First-principles data

Formula & Method & Remark & Adsorption energy from the free atom (negative if bound) [eV] \\
\hline
single Co adatom on Ru(0001) covered by one pseudomorphic Ir layer & PBEsol & the same calculation in r2SCAN+rVV10 missed its lab check on metal adatoms; the added element's arrangement is assumed & -4.593 \\
Cu adatom on bare MgO(100) & rev-vdW-DF2 & the same calculation in r2SCAN+rVV10 missed its lab check on metal adatoms & -1.046 \\
single Co adatom on Cu(111) covered by one pseudomorphic Zn layer & PBEsol & the same calculation in r2SCAN+rVV10 missed its lab check on metal adatoms; the added element's arrangement is assumed & -3.283 \\
a single F adatom on bare α-Al2O3(0001) & r²SCAN+rVV10 & not checked against measurements; may depend on the cell and k-mesh & -3.411 \\
single W adatom on monolayer h-BN & PBEsol & the same calculation in r2SCAN+rVV10 missed its lab check on metal adatoms & -0.321 \\
individual H atom on the (111) surface of Pt & PBEsol & not checked against measurements & -2.992 \\
single Co adatom on 4H-SiC(0001), with one H on each top Si atom & PBEsol & the same calculation in r2SCAN+rVV10 missed its lab check on metal adatoms & -3.664 \\
Pd(111) with a single Pd adatom & r²SCAN+rVV10 & this method missed its lab check on metal adatoms; the slab's magnetism may be an artefact & -3.330 \\
individual Mo atom on the (0001) surface of Hf & PBEsol & the same calculation in r2SCAN+rVV10 missed its lab check on metal adatoms; functionals disagree on its spin & -4.921 \\
lone Ir adatom on an Sn-doped Ir(111) surface (1/4 of top-layer sites substituted) & r²SCAN+rVV10 & this method missed its lab check on metal adatoms; the program warned about an electronic state; the added element's arrangement is assumed & -5.007 \\
a single Cu adatom on Ta(110) with Ag in a quarter of its top layer & RPBE & the same calculation in r2SCAN+rVV10 missed its lab check on metal adatoms; the added element's arrangement is assumed & -3.085 \\
single Ru adatom on W(110) with 0.25 ML Mg substituted into the top layer & RPBE & the same calculation in r2SCAN+rVV10 missed its lab check on metal adatoms; the added element's arrangement is assumed & -6.334 \\
lone Si adatom on an octahedrally coordinated (1T) HfS$_2$ monolayer & HSE06+D3(BJ)//r²SCAN+rVV10 & not checked against measurements; the program warned about an electronic state; may depend on the cell and k-mesh & -2.280 \\
a single Mo adatom on Si(100)-(2×1), with one Cl on each dimer atom & HSE06+D3(BJ)//r²SCAN+rVV10 & the same calculation in r2SCAN+rVV10 missed its lab check on metal adatoms; the adatom is metastable, as it's lower once it enters or rearranges the surface; it lies within the top layers, so is no ordinary adatom & -3.041 \\
isolated Rh adatom on the clean (010) surface of NiSi (space group Pnma, shortest axis b) & rev-vdW-DF2 & the same calculation in r2SCAN+rVV10 missed its lab check on metal adatoms; the thin slab distorts; the surface is metastable, as it has a lower form & -6.996 \\
individual Al atom on the (111) surface of Ag & r²SCAN+rVV10 & this method missed its lab check on metal adatoms & -2.641 \\
lone Rh adatom on an Mg-doped Rh(111) surface (1/4 of top-layer sites substituted) & r²SCAN+rVV10 & this method missed its lab check on metal adatoms; the slab's magnetism may be an artefact; the added element's arrangement is assumed & -4.611 \\
a single Cu adatom on diamond(111), with one H on each top C atom & PBEsol & the same calculation in r2SCAN+rVV10 missed its lab check on metal adatoms; a lower site between the capping atoms may have been missed & -0.424 \\
single Al adatom on Al(111) with 1.5% in-plane biaxial tension & PBEsol & the same calculation in r2SCAN+rVV10 missed its lab check on metal adatoms & -3.027 \\
individual Mn atom on the (111) surface of Ni & r²SCAN+rVV10 & this method missed its lab check on metal adatoms & -3.436 \\
a single Cu adatom on bare GaAs(110) & PBEsol & the same calculation in r2SCAN+rVV10 missed its lab check on metal adatoms; the adatom is metastable, as it's lower once it enters or rearranges the surface & -2.516 \\
single Cu adatom on Mo(110) with 0.25 ML Si substituted into the top layer & PBEsol & the same calculation in r2SCAN+rVV10 missed its lab check on metal adatoms; the added element's arrangement is assumed & -3.628 \\
one Al atom adsorbed on bare β-Mo$_2$N-type tetragonal W$_2$N(001) & r²SCAN+rVV10 & this method missed its lab check on metal adatoms; the slab's magnetism may be an artefact; the surface is metastable, as it has a lower form & -4.506 \\
a single Ru adatom on bare InP(110) & r²SCAN+rVV10 & this method missed its lab check on metal adatoms; the adatom is metastable, as it's lower once it enters or rearranges the surface; it lies within the top layers, so is no ordinary adatom & -3.970 \\
a single Zn adatom on monolayer MoS2 & HSE06+D3(BJ)//r²SCAN+rVV10 & the same calculation in r2SCAN+rVV10 missed its lab check on metal adatoms & -0.418 \\
single Ru adatom on bare CoSi2(111), ending in a Si-Co-Si trilayer & rev-vdW-DF2 & the same calculation in r2SCAN+rVV10 missed its lab check on metal adatoms; functionals disagree on its spin & -7.139 \\